r2SCAN run on rutile TiO2 (P42/mnm), ruthenium-for-titanium substitution, net spin 1 μB at charge +3 and 2 μB at charge +2 (remark: depends on the cell's size; from an extrapolated curve; such values missed their lab check) finished: E_rel (q = +3, from the q = +2 geometry) = 0.52 eV, Huang–Rhys factor on the q = +3 potential energy surface, starting from the q = +2 structure = 14
PBEsol run on Au adatom on Pd(100) (remark: the same calculation in r2SCAN+rVV10 missed its lab check on barriers) finished: hopping barrier along the easiest diffusion direction = 0.705 eV, surface exchange barrier = 0.984 eV
r2SCAN+rVV10 run on 4H-SiC(000-1) surface with every top-layer C capped by one H, after 1.0 H per nm² are exchanged for I, reaction H(surface) + 1/2 I2(g) → I(surface) + 1/2 H2(g), 0.98 nm² cell (remark: this method missed its lab check on metals; on the hexagonally stacked one of this polytype's two terraces) finished: mean reaction energy between zero coverage and this coverage = 0.20 eV
RPBE//r2SCAN+rVV10 run on hydroxylated rutile SnO2(110) with 4.7 terminal OH and 4.7 bridging OH per nm², reaction O-H* + SiH3(NiPr2) → O-SiH3* + HNiPr2 (first ligand exchange), 1.29 nm² cell (remark: not checked against measurements; other bonds change too; sensitive to the slab's thickness) finished: energy of the separated products relative to the separated reactants = -0.50 eV
r2SCAN with semicore states run on amorphous indium gallium zinc oxide with an atomic ratio of In:Ga:Zn = 2:1:1, O atom (bonded to 1 In, 2 Ga and 1 Zn at 1.92 to 2.29 Å), defect-free, quenched sample 8 (remark: such values missed their lab check; a learned potential made the glass) finished: ¹⁷O NMR quadrupolar coupling parameter C_Q = 1.47 MHz
RPBE on r2SCAN geometries run on WSi2 (I4/mmm), Be_i diffusion (remark: not checked against measurements) finished: migration energy along [001] = 2.63 eV, upper bound on the migration barrier for three-dimensional diffusion = 3.01 eV
rev-vdW-DF2 run on S diffusion toward the bulk at the Cu(100) surface, 1.7 S atoms/nm², from its most stable site on the surface to that 2.15 to 4.3 Å deep (remark: not checked against measurements; the saddle leads to a state with a displaced host atom) finished: overall electronic energy barrier (w/o ZPVE) = 4.24 eV, ZPE(TS) − ZPE(IS) = 0 eV, pre-exponential factor at 300 °C = 2.6e+12 s⁻¹
HSE06 run on rutile GeO2 (P42/mnm), zinc-for-germanium substitution, charge -1, spin 1/2, about D2h symmetry, nucleus: Ge with 6 O at 1.87 to 1.91 Å, 5.32 Å from the atom with the most spin, mean of 4 alike (remark: the isotropic part lacks core polarization) finished: smallest-magnitude principal value of the ⁷³Ge hyperfine tensor = 0.66 MHz, intermediate-magnitude principal value of the ⁷³Ge hyperfine tensor = 0.75 MHz, principal component of A(⁷³Ge) with the largest absolute value = 0.76 MHz
HSE06 on r2SCAN geometries run on In-Zn-O in the amorphous phase (In:Zn at. ratio 5:1), In atom (bonded to 6 O; 3.96 Å from the defect) at an O vacancy holding one H (charge -1; as H on metal; the missing O was bonded to 3 In; nearest metals In at 1.7 Å, In at 2.0 Å, In at 2.3 Å, In at 2.9 Å and Zn at 3.4 Å) (remark: such values missed their lab check, which had only other elements; a learned potential made the glass; the structure isn't a minimum in HSE06; it may ionize in a larger cell; metals trap two of the electrons, and in HSE06 such forms are almost never as stable as charge +1) finished: ¹¹⁵In quadrupolar coupling constant C_Q = -244 MHz
LAK on r2SCAN geometries run on In-Ga-O in the amorphous phase (In:Ga at. ratio 1:2), O atom (bonded to 1 In and 3 Ga; 2.84 Å from the defect) at an O vacancy holding one H (charge -1; as H on metal; the missing O was bonded to 3 In and 1 Ga; nearest metals Ga at 1.8 Å, In at 2.2 Å, In at 2.4 Å, In at 2.7 Å and Ga at 2.8 Å) (remark: such values missed their lab check; a learned potential made the glass; metals trap two of the electrons, and in HSE06 such forms are almost never as stable as charge +1; includes a lasting rearrangement of the glass) finished: ¹⁷O NMR quadrupolar coupling parameter C_Q = 4.31 MHz
RPBE//rev-vdW-DF2 run on SiH3 adsorbed on Si-terminated NiSi2(111) precovered with 5.2 CH2CHCH2 per nm², 1.15 nm² cell (remark: the same calculation in rev-vdW-DF2 missed its lab check on clean surfaces; the surface itself rearranges; the layer has a lower arrangement that the search missed; the search may have missed a lower arrangement of the layer) finished: formation energy (reference species: SiH4(g), H2(g)) = 0.71 eV, adsorption energy difference from the bare surface (positive if weaker) = 1.00 eV
r2SCAN-D4//ωB97X-D3(BJ) run on reactant complex of the gas-phase abstraction Co(Me-amd)2 + CH3 → Co(CH3NC(CH2)NCH3)(Me-amd) + CH4, quintet; Me-amd: N,N'-dimethylacetamidinate (remark: not checked against measurements) finished: enthalpy change from the free reactants at 298 K = -7.5 kJ/mol
ωB97X-D3(BJ) run on product complex of the gas-phase ligand exchange Ta((CH3)3CN)(N(CH3)2)3 + SiH2Cl2 → Ta((CH3)3CN)(N(CH3)2)2Cl + SiH2ClN(CH3)2, singlet finished: distance between the Ta and N atoms whose bond is broken in the reaction = 2.31 Å, Ta–N Mayer BO (bond cleaved in the reaction) = 0.42, distance between the Si and Cl atoms whose bond is broken in the reaction = 4.78 Å, Si–Cl Mayer BO (bond cleaved in the reaction) = 0.00, Ta–Cl separation for the bond created by the reaction = 2.39 Å, tantalum-chlorine bond order from Mayer analysis for the bond that the reaction forms = 0.97
r2SCAN+rVV10//rev-vdW-DF2 run on decomposition of adsorbed Mo(CO)2 to adsorbed Mo(CO) and adsorbed CO on Mo(110) with 11.6 preadsorbed C atoms per nm², 1.12 nm² cell (remark: the same calculation in rev-vdW-DF2 missed its lab check on clean surfaces' barriers; the layer has a lower arrangement that the search missed; the surface itself rearranges; counts from the reactant's rearranged layer; the search may have missed a lower arrangement of the layer; may include a further rebuilding of the surface; the clean surface's value is doubtful) finished: ΔΔE_TS (covered − clean, each vs. gas phase) = 0.30 eV
PBEsol on HSE06 geometries run on m-ZrO2, complex of a strontium-for-zirconium substitution and a tantalum-for-zirconium substitution, charge -2, spin 1/2, about C1 symmetry, nucleus: Zr with 7 O at 1.99 to 2.32 Å, 3.92 Å from the atom with the most spin (remark: not checked against measurements) finished: ⁹¹Zr quadrupole coupling constant C_Q = -35.6 MHz
r2SCAN run on near-interfacial V_O center in the SiO2 (amorphous)/β-Ga2O3(-201) stack, 6.1 Å into the β-Ga2O3 from interface 1, total charge 0, reaction: the O vacancy + H2 → 2 H on its cations (remark: one path at one site in one model; the H2 is bound to the site; the start is hardly a minimum; not checked against measurements) finished: forward activation energy = 0.02 eV, energy change of the reaction (products minus reactants) = -1.61 eV